Calculated properties

r2SCAN+rVV10 predicts that a freestanding (011)-oriented HfO$_2$ thin film 8 cation layers thick, cut from the ferroelectric orthorhombic Pca2_1 phase (polar axis along c, 1 HF adsorbed on each surface per 37 Å² cell) (remark: not checked against measurements; includes the effect of the field from its faces' net charge; the bare film is only metastable; it may have no barrier to the lower form; only metastable) has a total-energy change on adsorption per HF added to the pristine slab (negative if stabilizing) of -2.709 eV.

r2SCAN+rVV10 gives an unsupported (110) nanosheet comprising 6 cationic layers of t-ZrO$_2$ (P42/nmc) (orientation given for a 3.6 × 3.6 × 5.2 Å bulk cell, excess oxygen bound as peroxide, 1 O per 26 Å² cell on each surface) (remark: not checked against measurements; the bare film is only metastable; it may have no barrier to the lower form; only metastable) an oxygen adsorption energy E$_{ads}$ per adatom in the peroxo configuration, with respect to the clean film and O$_2$ (exothermic if negative) of -0.243 eV and an ionization energy shift with respect to the bare film (referenced to the bulk band edge, average of both faces) of 0.00 eV.

r2SCAN+rVV10 predicts that a freestanding (011)-oriented Hf$_{0.5}$Zr$_{0.5}$O$_2$ thin film 8 cation layers thick, cut from the ferroelectric orthorhombic Pca2_1 phase (c as the polar axis, Hf layers alternating with Zr layers, each surface carrying 1 adsorbed HF per 37 Å²) (remark: not checked against measurements; includes the effect of the field from its faces' net charge; the bare film is only metastable; it may have no barrier to the lower form; only metastable) has a total-energy change on adsorption per HF added to the pristine slab (negative if stabilizing) of -2.639 eV.